Computed values

Task: estimate the DFT-r2SCAN result for Sr substituting for La (14-fold site) in LaRhSn2 (C2/m) (1 in 8).
Answer: density of states N(E) averaged over approximately EF ± 0.4 eV 0.468 states/eV per atom

Q: What does DFT-HSE06 give for an As-for-Be substitution in BeO (P4_2/mnm, No. 136) (substituted fraction x = 1/16)?
A: The computed maximum gap around the Fermi energy is 2.232 eV, the computed occupied-unoccupied gap is 2.232 eV, the net μ_spin per cell is 1 Bohr magnetons and the highest spin magnetic moment among all atomic sites is 0.425 Bohr magnetons.
Experimentally, undoped BeO (P63mc) has a band gap of 10.6 eV.

Q: What does DFT-HSE06 give for the (010) surface of ZrPtGe (Pnma) (5.9 Å film) (remark: doubtful: it includes the strain energy of another functional's geometry)?
A: The surface formation energy is 2.25 J/m^2.

Q: What does DFT-PBEsol give for a neutral Pd vacancy (site 1 of 4) in Ca2MnPd9 (P4/mmm) (24-atom cell)?
A: The density of states N(E) averaged over approximately EF ± 0.4 eV is 0.805 states/eV per atom, the spin polarization P close to the Fermi level is 5.06 %, the net μ_spin per cell is 8.761 Bohr magnetons and the highest spin magnetic moment among all atomic sites is 3.839 Bohr magnetons.

Task: estimate the DFT-r2SCAN result for a freestanding sheet of Ti2PS2 (R-3m, No. 166) (2-layer).
Answer: work function Φ 5.70 eV

Task: estimate the DFT (LDA) result for VTi2Zr2C5 (R-3m, No. 166).
Answer: density of states N(E) averaged over approximately EF ± 0.4 eV 0.277 states/eV per atom

Q: What does DFT-PBEsol give for a neutral Co vacancy in CrFeCo2 (P4/mmm) (32-atom cell, from the pure elements) (remark: doubtful)?
A: The formation energy E_f is 2.35 eV.

Q: What does DFT (LDA) give for Co2CuFeLa4Ge8 (Cm, No. 8) (remark: doubtful: it includes the strain energy of another functional's geometry)?
A: The enthalpy of formation is -0.65 eV per atom.

Q: What does optB88-vdW give for a neutral vacant As site in TiHfAsP (P6_3mc, No. 186) (supercell of 32 atoms)?
A: The density of states N(E) averaged over approximately EF ± 0.4 eV is 0.454 states/eV per atom.

Q: What does BEEF-vdW give for AlV2F9 (P-3m1, No. 164)?
A: The highest spin magnetic moment among all atomic sites is 1.869 Bohr magnetons.

Q: What does DFT-PBEsol give for 4H-Ge (P6_3/mmc, No. 194)?
A: The computed occupied-unoccupied gap is 0.000 eV.

Q: What does DFT-r2SCAN give for Ta2NbRu3GeSi2 (Amm2)?
A: The atomic volume is 14.9 A^3/atom.